Computed values

* Zr2Ni2Sn [P4/mbm]: TASK (remark: not checked against measurements; the lattice has imaginary phonons at 295 K in one or more functionals) specific Sharvin conductance, (001) plane 0.717 ×10¹⁵ S/m², specific Sharvin conductance, (100) plane 0.262 ×10¹⁵ S/m², specific Sharvin conductance, (110) plane 0.251 ×10¹⁵ S/m², specific Sharvin conductance, (101) plane 0.657 ×10¹⁵ S/m², specific Sharvin conductance, (111) plane 0.611 ×10¹⁵ S/m², mean ballistic G/A, averaged over all planes 0.443 ×10¹⁵ S/m²
* tantalum [Im-3m]: r2SCAN with spin–orbit coupling (remark: not checked against measurements) specific Sharvin conductance, (001) plane 1.76 ×10¹⁵ S/m², specific Sharvin conductance, (110) plane 1.70 ×10¹⁵ S/m², specific Sharvin conductance, (111) plane 1.70 ×10¹⁵ S/m², mean ballistic G/A, averaged over all planes 1.72 ×10¹⁵ S/m²
* NiSb2 [Pnnm], r2SCAN structure, axes c < a < b: DFT (r2SCAN) specific Sharvin conductance, (111) plane 0.527 ×10¹⁵ S/m²
* V3B4 [Immm], r2SCAN structure, axes a < b < c: DFT (r2SCAN) specific Sharvin conductance, (111) plane 0.805 ×10¹⁵ S/m²
* IrSb [P63/mmc], r2SCAN structure: r2SCAN with spin–orbit coupling (remark: the lattice has imaginary phonons at 295 K in one or more functionals) specific Sharvin conductance, (0001) plane 0.769 ×10¹⁵ S/m², specific Sharvin conductance, (10-10) plane 0.752 ×10¹⁵ S/m², specific Sharvin conductance, (11-20) plane 0.726 ×10¹⁵ S/m², specific Sharvin conductance, (10-11) plane 0.734 ×10¹⁵ S/m²
* NaSi6 [Cmcm], r2SCAN structure, axes a < b < c: hybrid DFT (HSE06) specific Sharvin conductance, (001) plane 0.273 ×10¹⁵ S/m², specific Sharvin conductance, (100) plane 0.444 ×10¹⁵ S/m², specific Sharvin conductance, (010) plane 0.164 ×10¹⁵ S/m², specific Sharvin conductance, (110) plane 0.423 ×10¹⁵ S/m², specific Sharvin conductance, (101) plane 0.435 ×10¹⁵ S/m², specific Sharvin conductance, (011) plane 0.207 ×10¹⁵ S/m²
* thallium monotelluride [I4/mcm], r2SCAN structure: LAK (remark: without dispersion, so weakly bound layers or chains may lie too far apart) specific Sharvin conductance, (001) plane 0.217 ×10¹⁵ S/m², specific Sharvin conductance, (100) plane 0.0681 ×10¹⁵ S/m², specific Sharvin conductance, (110) plane 0.0662 ×10¹⁵ S/m², specific Sharvin conductance, (101) plane 0.200 ×10¹⁵ S/m², specific Sharvin conductance, (111) plane 0.187 ×10¹⁵ S/m²
* Ni3P-type Ta3Ge, r2SCAN structure: LAK specific Sharvin conductance, (001) plane 0.199 ×10¹⁵ S/m², specific Sharvin conductance, (100) plane 0.232 ×10¹⁵ S/m², specific Sharvin conductance, (110) plane 0.232 ×10¹⁵ S/m², specific Sharvin conductance, (101) plane 0.208 ×10¹⁵ S/m², specific Sharvin conductance, (111) plane 0.214 ×10¹⁵ S/m²
* LuPdGa2 [Cmcm], r2SCAN structure, axes a < c < b: LAK specific Sharvin conductance, (001) plane 0.476 ×10¹⁵ S/m², specific Sharvin conductance, (100) plane 0.531 ×10¹⁵ S/m², specific Sharvin conductance, (010) plane 0.443 ×10¹⁵ S/m², specific Sharvin conductance, (110) plane 0.516 ×10¹⁵ S/m², specific Sharvin conductance, (101) plane 0.524 ×10¹⁵ S/m², specific Sharvin conductance, (011) plane 0.489 ×10¹⁵ S/m²
* Pt5InAs [P4/mmm], r2SCAN structure: hybrid DFT (HSE06) specific Sharvin conductance, (001) plane 0.194 ×10¹⁵ S/m², specific Sharvin conductance, (100) plane 0.147 ×10¹⁵ S/m², specific Sharvin conductance, (110) plane 0.149 ×10¹⁵ S/m², specific Sharvin conductance, (101) plane 0.159 ×10¹⁵ S/m², specific Sharvin conductance, (111) plane 0.152 ×10¹⁵ S/m²
* K2SrIn7 [Cmcm], r2SCAN structure, axes a < b < c: r2SCAN with spin–orbit coupling specific Sharvin conductance, (001) plane 0.129 ×10¹⁵ S/m², specific Sharvin conductance, (100) plane 0.189 ×10¹⁵ S/m², specific Sharvin conductance, (010) plane 0.155 ×10¹⁵ S/m², specific Sharvin conductance, (110) plane 0.184 ×10¹⁵ S/m², specific Sharvin conductance, (101) plane 0.189 ×10¹⁵ S/m², specific Sharvin conductance, (011) plane 0.159 ×10¹⁵ S/m²
* Y2Zn17 [R-3m], r2SCAN structure: hybrid DFT (HSE06) specific Sharvin conductance, (0001) plane 0.382 ×10¹⁵ S/m², specific Sharvin conductance, (10-10) plane 0.372 ×10¹⁵ S/m², specific Sharvin conductance, (11-20) plane 0.368 ×10¹⁵ S/m², specific Sharvin conductance, (10-11) plane 0.378 ×10¹⁵ S/m²
* NbNiP [Pnma], r2SCAN structure, axes b < a < c: r2SCAN with spin–orbit coupling specific Sharvin conductance, (111) plane 0.176 ×10¹⁵ S/m²
* stage-1 rubidium graphite, r2SCAN structure, axes a < b < c: LAK specific Sharvin conductance, (001) plane 0.0811 ×10¹⁵ S/m², specific Sharvin conductance, (100) plane 0.415 ×10¹⁵ S/m², specific Sharvin conductance, (010) plane 0.395 ×10¹⁵ S/m², specific Sharvin conductance, (110) plane 0.396 ×10¹⁵ S/m², specific Sharvin conductance, (101) plane 0.406 ×10¹⁵ S/m², specific Sharvin conductance, (011) plane 0.372 ×10¹⁵ S/m²
* π-phase Mg3FeAl9Si5, r2SCAN structure: DFT-PBEsol specific Sharvin conductance, (0001) plane 0.278 ×10¹⁵ S/m², specific Sharvin conductance, (10-10) plane 0.269 ×10¹⁵ S/m², specific Sharvin conductance, (11-20) plane 0.272 ×10¹⁵ S/m², specific Sharvin conductance, (10-11) plane 0.275 ×10¹⁵ S/m²
* Zr9Pt11 [I4/m], r2SCAN structure: LAK specific Sharvin conductance, (001) plane 0.355 ×10¹⁵ S/m², specific Sharvin conductance, (100) plane 0.301 ×10¹⁵ S/m², specific Sharvin conductance, (110) plane 0.296 ×10¹⁵ S/m², specific Sharvin conductance, (101) plane 0.339 ×10¹⁵ S/m², specific Sharvin conductance, (111) plane 0.330 ×10¹⁵ S/m²
* CaZn2Al2 [I4/mmm]: hybrid DFT (HSE06) (remark: not checked against measurements) specific Sharvin conductance, (001) plane 0.575 ×10¹⁵ S/m², specific Sharvin conductance, (100) plane 0.637 ×10¹⁵ S/m², specific Sharvin conductance, (110) plane 0.639 ×10¹⁵ S/m², specific Sharvin conductance, (101) plane 0.663 ×10¹⁵ S/m², specific Sharvin conductance, (111) plane 0.647 ×10¹⁵ S/m², mean ballistic G/A, averaged over all planes 0.643 ×10¹⁵ S/m²
* YRhGa [Pnma], r2SCAN structure, axes b < a < c: r2SCAN with spin–orbit coupling specific Sharvin conductance, (111) plane 0.555 ×10¹⁵ S/m²
* Ba5Al5Pb [P-6m2], r2SCAN structure: DFT-PBEsol specific Sharvin conductance, (0001) plane 0.176 ×10¹⁵ S/m², specific Sharvin conductance, (10-10) plane 0.159 ×10¹⁵ S/m², specific Sharvin conductance, (11-20) plane 0.166 ×10¹⁵ S/m², specific Sharvin conductance, (10-11) plane 0.178 ×10¹⁵ S/m²
* CaPtIn2 [Cmcm], r2SCAN structure, axes a < c < b: DFT-PBEsol specific Sharvin conductance, (111) plane 0.495 ×10¹⁵ S/m²
* Hf3Ir5B2 [P4/mbm], r2SCAN structure: r2SCAN with spin–orbit coupling specific Sharvin conductance, (001) plane 0.913 ×10¹⁵ S/m², specific Sharvin conductance, (100) plane 0.0724 ×10¹⁵ S/m², specific Sharvin conductance, (110) plane 0.0701 ×10¹⁵ S/m², specific Sharvin conductance, (101) plane 0.858 ×10¹⁵ S/m², specific Sharvin conductance, (111) plane 0.812 ×10¹⁵ S/m²
* LiCu2Si [Fm-3m], r2SCAN structure: DFT (r2SCAN) specific Sharvin conductance, (001) plane 0.813 ×10¹⁵ S/m², specific Sharvin conductance, (110) plane 0.814 ×10¹⁵ S/m², specific Sharvin conductance, (111) plane 0.837 ×10¹⁵ S/m²
* Hf2In5 [P4/mbm], r2SCAN structure: hybrid DFT (HSE06) specific Sharvin conductance, (001) plane 0.537 ×10¹⁵ S/m², specific Sharvin conductance, (100) plane 0.217 ×10¹⁵ S/m², specific Sharvin conductance, (110) plane 0.206 ×10¹⁵ S/m², specific Sharvin conductance, (101) plane 0.519 ×10¹⁵ S/m², specific Sharvin conductance, (111) plane 0.503 ×10¹⁵ S/m²
* MoPt2 [Immm]: TASK (remark: not checked against measurements; the lattice has imaginary phonons at 295 K in one or more functionals) specific Sharvin conductance, (111) plane 1.07 ×10¹⁵ S/m², mean ballistic G/A, averaged over all planes 0.896 ×10¹⁵ S/m²
* orthorhombic SrNbO3, r2SCAN structure, axes a < c < b: r2SCAN with spin–orbit coupling specific Sharvin conductance, (111) plane 0.495 ×10¹⁵ S/m²
* Mo3NiB3 [Cmcm], r2SCAN structure, axes a < b < c: hybrid DFT (HSE06) specific Sharvin conductance, (001) plane 0.473 ×10¹⁵ S/m², specific Sharvin conductance, (100) plane 0.469 ×10¹⁵ S/m², specific Sharvin conductance, (010) plane 0.515 ×10¹⁵ S/m², specific Sharvin conductance, (110) plane 0.486 ×10¹⁵ S/m², specific Sharvin conductance, (101) plane 0.474 ×10¹⁵ S/m², specific Sharvin conductance, (011) plane 0.524 ×10¹⁵ S/m²
* CrB-type scandium monosilicide [Cmcm], r2SCAN structure, axes c < a < b: LAK specific Sharvin conductance, (001) plane 0.818 ×10¹⁵ S/m², specific Sharvin conductance, (100) plane 0.260 ×10¹⁵ S/m², specific Sharvin conductance, (010) plane 0.326 ×10¹⁵ S/m², specific Sharvin conductance, (110) plane 0.278 ×10¹⁵ S/m², specific Sharvin conductance, (101) plane 0.630 ×10¹⁵ S/m², specific Sharvin conductance, (011) plane 0.772 ×10¹⁵ S/m²
* full-Heusler ScNi2In, r2SCAN structure: hybrid DFT (HSE06) specific Sharvin conductance, (001) plane 0.759 ×10¹⁵ S/m², specific Sharvin conductance, (110) plane 0.829 ×10¹⁵ S/m², specific Sharvin conductance, (111) plane 0.884 ×10¹⁵ S/m²
* Sc3Ni4Si4 [Immm], r2SCAN structure, axes a < b < c: DFT (r2SCAN) specific Sharvin conductance, (111) plane 0.377 ×10¹⁵ S/m²
* BaSn5 [P6/mmm], r2SCAN structure: hybrid DFT (HSE06) specific Sharvin conductance, (0001) plane 0.283 ×10¹⁵ S/m², specific Sharvin conductance, (10-10) plane 0.672 ×10¹⁵ S/m², specific Sharvin conductance, (11-20) plane 0.683 ×10¹⁵ S/m², specific Sharvin conductance, (10-11) plane 0.598 ×10¹⁵ S/m²
* ScPtIn [P-62m], r2SCAN structure: DFT (r2SCAN) specific Sharvin conductance, (0001) plane 0.615 ×10¹⁵ S/m², specific Sharvin conductance, (10-10) plane 0.370 ×10¹⁵ S/m², specific Sharvin conductance, (11-20) plane 0.366 ×10¹⁵ S/m², specific Sharvin conductance, (10-11) plane 0.611 ×10¹⁵ S/m²
* B19 AuCd: LAK (remark: not checked against measurements) specific Sharvin conductance, (111) plane 0.795 ×10¹⁵ S/m², mean ballistic G/A, averaged over all planes 0.807 ×10¹⁵ S/m²